{"formula": "pristine W(110)", "case": "(cyclopentadienyl)tris(dimethylamido)hafnium adsorbed on a full inhibitor layer of butanethiol (bound by BuSH → C4H9S* + ½ H2; 6.1 per nm²), 1.48 nm² surface unit cell", "xc": "rev-vdW-DF2//r2SCAN+rVV10", "remark": "not checked against measurements", "molecular adsorption energy (negative if bound) [eV]": -0.47}
{"formula": "a-HfO2 with a surface OH coverage of 6.7 per nm²", "case": "reaction Hf(NO3)4 → Hf(NO3)3* + NO3* at a full inhibitor layer of (dimethylamino)trimethylsilane (bound by SiMe3(NMe2) + H* → SiC3H9* + C2H7N; 2.5 per nm²), 1.19 nm² surface unit cell", "xc": "HSE06-D3(BJ)//r2SCAN+rVV10", "remark": "not checked against measurements; one patch of a glass that a learned potential made", "reaction energy (from the separated reactants to the adsorbed products) [eV]": -0.80}
{"formula": "clean (100) surface of TiN", "case": "trimethylindium adsorbed on a full inhibitor layer of butanethiol (bound by BuSH → C4H9S* + ½ H2; 5.6 per nm²), less one molecule per cell,, 1.78 nm² surface unit cell", "xc": "r2SCAN+rVV10", "remark": "its electronic state is in doubt; the reference layer relaxed to a lower form", "shortest distance from the molecule's In to an inhibitor's H [Å]": 2.85, "height of the precursor's In above the undisturbed layer's top heavy atom [Å]": 1.8, "net Bader charge of the adsorbed molecule [e]": 0.01}
{"formula": "pristine Ru(10-10)", "case": "bis(ethylcyclopentadienyl)ruthenium adsorbed on a full inhibitor layer of (dimethylamino)trimethylsilane (bound by SiMe3(NMe2) → SiC5H14N* + ½ H2; 2.2 per nm²), surface cell area 0.92 nm², p = 10 Pa", "xc": "transition-state theory on optB88-vdW//r2SCAN+rVV10", "remark": "not checked against measurements; its electronic state is in doubt; r2SCAN+rVV10's magnetism here may be an artefact; with estimated vibrations", "log10 of the equilibrium fractional coverage by the intact molecule, ignoring reactions (250 °C)": -2.3}
{"formula": "bare Cu(111)", "case": "reaction Ru(EtCp)2 → Ru(EtCp)* + EtCp* (Ru(EtCp)2 = bis(ethylcyclopentadienyl)ruthenium) at a full inhibitor layer of 1-hexene (bound by BuCHCH2 → C6H11* + ½ H2; 2.7 per nm²), less one molecule per cell,, 1.48 nm² cell, gas at 10 Pa", "xc": "transition-state theory on optB88-vdW//r2SCAN+rVV10", "remark": "not checked against measurements; from a constrained structure, not a true saddle; the inhibitors move aside, over an unknown barrier; with estimated vibrations", "log10 of the rate constant of the reaction from the adsorbed state in s⁻¹ (250 °C)": -4.4}
{"formula": "bare Ir(111)", "case": "bis(cyclopentadienyl)ruthenium adsorbed, 1.02 nm² cell", "xc": "optB88-vdW//r2SCAN+rVV10", "remark": "not checked against measurements; crowded by its periodic images; the adsorbed molecule has a nearly broken bond", "molecular adsorption energy (negative if bound) [eV]": -2.00}
{"formula": "disordered RuO2 layer on Ru(0001), with 3.8 OH per nm² (a model of ruthenium's native oxide)", "case": "tetrakis(dimethylamido)hafnium adsorbed on a full inhibitor layer of bis(dimethylamino)dimethylsilane (bound by SiMe2(NMe2)2 + H* → SiC4H12N* + C2H7N; 1.9 per nm²), less one molecule per cell,, 1.57 nm² surface unit cell", "xc": "rev-vdW-DF2//r2SCAN+rVV10", "remark": "not checked against measurements; its electronic state is in doubt; one patch of a glass that a learned potential made", "molecular adsorption energy (negative if bound) [eV]": -1.67}
{"formula": "a-Al2O3 with a surface OH coverage of 7.2 per nm²", "case": "Mo(CO)6 adsorbed on a full inhibitor layer of butyltrihydroxysilane (bound by Si(nBu)(OH)3 + OH* → SiC4H11O3* + H2O; 3.6 per nm²), 1.11 nm² surface unit cell", "xc": "rev-vdW-DF2//r2SCAN+rVV10", "remark": "not checked against measurements; one patch of a glass that a learned potential made; the reference layer relaxed to a lower form; the slab has a lower form", "molecular adsorption energy (negative if bound) [eV]": -0.42}
{"formula": "β-Si3N4(0001) with 6.0 OH and 6.0 NH per nm², carrying the product of Mo(cht)(CO)3 → Mo(cht)(CO)2* + CO", "case": "H2 adsorbed, 1.50 nm² surface unit cell", "xc": "transition-state theory on optB88-vdW//r2SCAN+rVV10", "remark": "not checked against measurements; the precursor's own reaction is doubtful; the slab has a lower form", "Arrhenius activation energy of molecular desorption (250 °C) [eV]": 0.01, "log10 of the rate constant of molecular desorption in s⁻¹ (150 °C)": 12.5, "log10 of the rate constant of molecular desorption in s⁻¹ (250 °C)": 12.6, "log10 of the rate constant of molecular desorption in s⁻¹ (350 °C)": 12.6, "log10 of the rate constant of molecular desorption in s⁻¹ (450 °C)": 12.6}
{"formula": "a-SiO2 with a surface OH coverage of 4.1 per nm²", "case": "reaction O-H* + Ru(EtCp)2 → O-Ru(EtCp)* + EtCpH (Ru(EtCp)2 = bis(ethylcyclopentadienyl)ruthenium) at a full inhibitor layer of (tert-butyl)(dimethylamino)dimethylsilane (bound by SiMe2(tBu)(NMe2) + H* → SiC6H15* + C2H7N; 2.1 per nm²), surface cell area 1.45 nm², p = 10 Pa", "xc": "transition-state theory on rev-vdW-DF2//r2SCAN+rVV10", "remark": "not checked against measurements; an unconfirmed saddle; one patch of a glass that a learned potential made; the separated products may be too high; the slab has a lower form; with estimated vibrations", "log10 of the net rate per site in s⁻¹, ignoring competing reactions (150 °C)": -24.4, "log10 of the net rate per site in s⁻¹, ignoring competing reactions (250 °C)": -20.3, "log10 of the net rate per site in s⁻¹, ignoring competing reactions (350 °C)": -17.6}
{"formula": "hydroxylated hexagonal La2O3(0001) (10.0 OH/nm²)", "case": "reaction O-H* + Ru(EtCp)2 → O-Ru(EtCp)* + EtCpH (Ru(EtCp)2 = bis(ethylcyclopentadienyl)ruthenium) at a full inhibitor layer of aniline (bound by aniline + OH* → C6H6N* + H2O; 3.3 per nm²), less one molecule per cell,, surface cell area 1.20 nm², p = 10 Pa", "xc": "transition-state theory on rev-vdW-DF2//r2SCAN+rVV10", "remark": "not checked against measurements; other bonds change too; the slab has a lower form; the surface has many forms, and lower ones may exist; with estimated vibrations", "log10 of the reverse rate constant in s⁻¹ (250 °C)": 10.8}
{"formula": "Si0.5Ge0.5(100)(2×1) at 1 ML H coverage (one H on each dimer atom)", "case": "reaction Si-H* + MoF6 → Si-F* + MoHF5, surface cell area 1.22 nm², p = 10 Pa", "xc": "transition-state theory on rev-vdW-DF2//r2SCAN+rVV10", "remark": "this method missed its lab check on sticking probabilities; an electron probably moves on adsorption; one random arrangement of the alloy; the path was followed in a higher electronic state", "log10 of the net rate per site in s⁻¹, ignoring competing reactions (150 °C)": -4.7, "log10 of the net rate per site in s⁻¹, ignoring competing reactions (250 °C)": -3.8, "log10 of the net rate per site in s⁻¹, ignoring competing reactions (350 °C)": -3.2, "log10 of the net rate per site in s⁻¹, ignoring competing reactions (450 °C)": -2.7}
{"formula": "a-MoO3 with 4.1 OH/nm² (Mo native oxide model)", "case": "reaction MoCl5 → MoCl4* + Cl* at a full inhibitor layer of pyridine (bound by pyridine → C5H4N* + H*; 2.0 per nm²), 1.46 nm² surface unit cell", "xc": "HSE06-D3(BJ)//r2SCAN+rVV10", "remark": "not checked against measurements; a surface atom is drawn up, over an unknown barrier; its electronic state is in doubt; may be too low, as electrons probably enter the slab's coarsely sampled conduction band; one patch of a glass that a learned potential made", "reaction energy (from the separated reactants to the adsorbed products) [eV]": -2.11}
{"formula": "bare Rh(111) vs. a-SiO2 (4.1 OH/nm²)", "case": "initial uptake of tricarbonyl(trimethylenemethane)ruthenium with no inhibitor, gas-phase precursor at a pressure of 10 Pa", "xc": "transition-state theory on r2SCAN+rVV10 (no better than guessing on published processes)", "remark": "this method missed its lab check on sticking probabilities; first steps on ideal surfaces, not a film's selectivity; one patch of a glass that a learned potential made; the limits are for a further step that takes 1 s or no time; the reference surface relaxed to a lower form; the slab has a lower form; this approach missed its lab check on selectivity; uptake on Rh(111) may be too high", "lower limit of log10 of the uptake rate on Rh(111) over that on SiO2 (250 °C)": 7.3, "lower limit of log10 of the uptake rate on Rh(111) over that on SiO2 (350 °C)": 7.0, "upper limit of log10 of the uptake rate on Rh(111) over that on SiO2 (250 °C)": 8.8, "upper limit of log10 of the uptake rate on Rh(111) over that on SiO2 (350 °C)": 10.3}
{"formula": "Si(110) at 1 ML H coverage (one H on every top-layer Si)", "case": "reaction Si-H* + Ru(tmm)(CO)3 → Si-Ru(CO)3(tmm·H)* (Ru(tmm)(CO)3 = tricarbonyl(trimethylenemethane)ruthenium), 1.25 nm² surface unit cell", "xc": "r2SCAN+rVV10", "remark": "this method missed its lab check on barriers; from a constrained structure, not a true saddle", "activation barrier (from the adsorbed state) [eV]": 1.67, "transition-state energy (relative to the separated reactants) [eV]": 1.29}
{"formula": "(0001) surface of wurtzite CoO bearing 5.7 bridging OH groups per square nanometre, representing cobalt native oxide", "case": "reaction C4H9O3P* + H* → C4H10 + O3P* at a full inhibitor layer of butylphosphonic acid (bound by BuPO3H2 → PC4H10O3* + H*; 2.8 per nm²), 1.40 nm² surface unit cell", "xc": "r2SCAN+rVV10", "remark": "this method missed its lab check on layers' densities and losses; other bonds change too", "activation barrier [eV]": 2.83}
{"formula": "pristine Mo(110)", "case": "reaction C6H13S* → C6H13* + S* at a full inhibitor layer of hexanethiol (bound by HexSH → C6H13S* + ½ H2; 5.9 per nm²), 1.54 nm² surface unit cell", "xc": "r2SCAN+rVV10", "remark": "this method missed its lab check on layers' densities and losses", "activation barrier [eV]": 0.72}
{"formula": "bare WC(0001), W-terminated", "case": "reaction Mo(CO)6 → Mo(CO)5* + CO*, surface cell area 0.88 nm², p = 10 Pa", "xc": "transition-state theory on rev-vdW-DF2//r2SCAN+rVV10", "remark": "this method missed its lab check on sticking probabilities; a lower path may exist; with estimated vibrations", "log10 of the rate constant of the reaction from the adsorbed state in s⁻¹ (250 °C)": -29.3}
{"formula": "(100)-oriented Si substrate (2×1, every dimer atom bonded to one H) relative to an amorphous SiO2 substrate (4.1 OH/nm²)", "case": "initial uptake of bis(acetylacetonato)dicarbonylruthenium with no inhibitor, gas-phase precursor at a pressure of 10 Pa", "xc": "transition-state theory on r2SCAN+rVV10 (no better than guessing on published processes)", "remark": "this method missed its lab check on sticking probabilities; first steps on ideal surfaces, not a film's selectivity; one patch of a glass that a learned potential made; the slab has a lower form; this approach missed its lab check on selectivity; uptake on H-terminated Si may be too low; uptake on SiO2 is rough", "log10 of the uptake rate on H-terminated Si over that on SiO2 (250 °C)": -3.7, "log10 of the uptake rate on H-terminated Si over that on SiO2 (350 °C)": -3.7}
{"formula": "amorphous TiO2 with 4.1 OH/nm² after O-H* + Mo(cht)(CO)3 → O-Mo(CO)3(cht·H)*", "case": "reaction Mo(CO)3(cht·H)* + H2 → MoH(CO)3(cht·H)* + H* (with that H on an atom that held the fragment), 1.46 nm² surface unit cell", "xc": "HSE06-D3(BJ)//r2SCAN+rVV10", "remark": "not checked against measurements; one patch of a glass that a learned potential made", "reaction energy (from the separated reactants to the adsorbed products) [eV]": 0.02}
{"formula": "bare Co(0001)", "case": "reaction Ru(tmm)(CO)3 → Ru(tmm)(CO)2* + CO* (Ru(tmm)(CO)3 = tricarbonyl(trimethylenemethane)ruthenium) at a full inhibitor layer of butylphosphonic acid (bound by BuPO3H2 → PC4H10O3* + ½ H2; 5.4 per nm²), less one molecule per cell,, 1.47 nm² cell, gas at 10 Pa", "xc": "transition-state theory on rev-vdW-DF2//r2SCAN+rVV10", "remark": "not checked against measurements; from a constrained structure, not a true saddle; the inhibitors move aside, over an unknown barrier; the top may be a constrained point on the way into the layer; with estimated vibrations", "log10 of the rate constant of the reaction from the adsorbed state in s⁻¹ (250 °C)": -31.3}
{"formula": "distorted cubic TaN(100), bare", "case": "HfCl4 adsorbed on a full inhibitor layer of pyridine (bound by pyridine → C5H4N* + ½ H2; 5.2 per nm²), surface cell area 1.54 nm², p = 10 Pa", "xc": "transition-state theory on r2SCAN+rVV10", "remark": "not checked against measurements; its electronic state is in doubt; the ideal slab's distortion is peculiar to this cell; the reference layer relaxed to a lower form; with estimated vibrations", "log10 of the equilibrium fractional coverage by the intact molecule, ignoring reactions (250 °C)": -9.9}